crystal & system & theory & remark & result \\
\hline
V_O with added N near the a-Al$_2$O$_3$/a-In$_3$GaZn$_2$O$_8$ interface & at a depth of 0.6 Å in amorphous In$_3$GaZn$_2$O$_8$ from interface 2 & HSE & one site in one model; a lower structure may be missing; includes a wider rearrangement of the stack; not checked against measurements & binding energy (positive if bound) relative to a free N atom (charge +2 before and after) 2.84 eV; binding energy (positive if bound) relative to a free N atom (Fermi level at the VBM of amorphous In3GaZn2O8) 4.38 eV; binding energy (positive if bound) relative to a free N atom (Fermi level at mid-gap of amorphous In3GaZn2O8) 3.25 eV \\
an O vacancy with added N near the interface of amorphous HfO2 on amorphous In2O3 & 1.0 Å into the amorphous HfO2 from interface 1 & r²SCAN & one site in one model; a lower structure may be missing; includes a wider rearrangement of the stack; not checked against measurements & binding energy (positive if bound) relative to a free N atom (charge +2 before and after) 2.63 eV; binding energy (positive if bound) relative to a free N atom (Fermi level at the VBM of amorphous In2O3) 4.65 eV; binding energy (positive if bound) relative to a free N atom (Fermi level at mid-gap of amorphous In2O3) 3.52 eV \\